First-principles data

At the vdW-DF level, TiMo3S4Se2Te2 [Cm] (remark: doubtful: it includes the strain energy of another functional's geometry) shows an energy of mixing from Mo2S2SeTe and Ti2S2SeTe in the Pm structure of 34.13 meV/atom.